Simulation summary

r2SCAN run on Hg2SiTe4 (space group I-4), Ga substituting for Si, 1 in 5 finished: calculated widest gap near the Fermi level = 0.882 eV, calculated gap between filled and empty levels = 0.000 eV
HSE06 run on Ag4TeO4S (space group P213), Si substituting for S, 1 in 4 finished: calculated widest gap near the Fermi level = 1.249 eV, calculated gap between filled and empty levels = 0.000 eV
HSE06 run on In₂GaP₃ (space group No. 25) finished: calculated widest gap near the Fermi level = 1.735 eV, calculated gap between filled and empty levels = 1.735 eV
HSE06+D3(BJ) run on Hf3PtS8 (space group C2/m), As substituting for S (site 3 of 4), 1 in 24 (remark: doubtful) finished: calculated widest gap near the Fermi level = 0.806 eV
PBEsol run on GeS2 (space group I-42d) finished: calculated widest gap near the Fermi level = 2.367 eV, calculated gap between filled and empty levels = 2.367 eV [lab value: GeS2 (phase not stated): band gap = 3.4 eV]
evGW0@r2SCAN run on Mg₃Zn₃S₄Se₂ (space group No. 8) finished: calculated widest gap near the Fermi level = 3.819 eV, calculated gap between filled and empty levels = 3.819 eV
PBEsol run on K2PtC6N6 (space group P-31m) finished: calculated widest gap near the Fermi level = 5.777 eV, calculated gap between filled and empty levels = 5.777 eV
GW (G₀W₀@PBEsol) run on Ga₃AlSe₂S₂ (space group No. 156) finished: calculated widest gap near the Fermi level = 2.018 eV, calculated gap between filled and empty levels = 2.018 eV